Computed values

Calculations on SiH on Rh(211) with rev-vdW-DF2 (remark: this method missed its lab check) yield a ΔE_form (ref. SiH4(g) and H2(g)) of -2.67 eV. With rev-vdW-DF2, we obtain for Al(acac) adsorbed on Mo(111) (acac: acetylacetonate) (remark: this method missed its lab check) a formation energy taking Al(s), CH4(g), H2O(g) and H2(g) as the reference states of 0.99 eV. Calculations on CCHCHC on Ru(0001) with RPBE//rev-vdW-DF2 (remark: the same calculation in rev-vdW-DF2 missed its lab check) yield a ΔE_form (ref. CH4(g) and H2(g)) of 4.80 eV. With r2SCAN, we obtain for Ta-site vacancy in a-Ta50N32O18 (avg. over sites) (remark: not checked against measurements; a learned potential made the glass; sites were chosen for an easy hop of the host's atom) an E_form with bulk Ta as the reference of 0.53 eV. Calculations on W((CH3)3CN)(N(CH3)2)2 adsorbed on W(110) with optB88-vdW//rev-vdW-DF2 (remark: the same calculation in rev-vdW-DF2 missed its lab check) yield a formation energy taking W(s), CH4(g), NH3(g) and H2(g) as the reference states of 3.02 eV. Calculations on Co(NO)(ads) on CoSi2(111) with Si termination with optB88-vdW//rev-vdW-DF2 (remark: the same calculation in rev-vdW-DF2 missed its lab check) yield a formation energy taking Co(s), NH3(g), H2O(g) and H2(g) as the reference states of 1.15 eV. Calculations on N_O in a-InGaZnO4 (cooling rate 270 K/ps) (n-type limit (EF at the CBM), chemical potentials set by ½N2 and ½O2, original first shell of the O site: Ga at 1.89 Å, Zn at 2.04, 2.04 and 2.10 Å) with HISS (remark: a learned potential made the glass; not checked against measurements, and a related check on crystals missed; a single hole may be bound too weakly; one site in one model; may include the glass's own relaxation) yield a formation energy of the defect in the 0 charge state of 5.13 eV. With r2SCAN, we obtain for oxygen vacancy near the a-Al2O3/a-SiO2 interface (0.5 Å into the amorphous Al2O3 from interface 2, site bonded to 3 Al, EF at the VBM of amorphous Al2O3, vs. O2 molecules) (remark: one site in one model; includes a wider rearrangement of the stack; not converged with the cell's size; a lower structure may be missing; not checked against measurements) a formation energy, charge state +2 of 0.74 eV. Calculations on CCH2CHC on Ir(111) with rev-vdW-DF2 (remark: this method missed its lab check) yield a ΔE_form (ref. CH4(g) and H2(g)) of 3.40 eV. Calculations on CHOH adsorbed on Si-terminated hexagonal MoSi2(10-11) with rev-vdW-DF2 (remark: this method missed its lab check) yield a ΔE_form with CH4, H2O and H2 gases as the energy reference of 1.32 eV. Calculations on atomic H adsorbed on Ni/Si-terminated NiSi(111) precovered with 5.2 H per nm² (surface cell area 1.16 nm²) with RPBE//rev-vdW-DF2 (remark: the same calculation in rev-vdW-DF2 missed its lab check on clean surfaces; the layer rearranges into a higher form than its reference, and a lower one may exist; the search may have missed a lower arrangement of the layer) yield a formation energy referenced to gas-phase H2 of 0.11 eV and a change in E_ads with respect to the pristine surface (positive = less strongly bound) of 0.63 eV. With rev-vdW-DF2, we obtain for CH2NH2 adsorbed on Ni(111) (remark: this method missed its lab check) a ΔE_form with CH4, NH3 and H2 gases as the energy reference of 0.52 eV.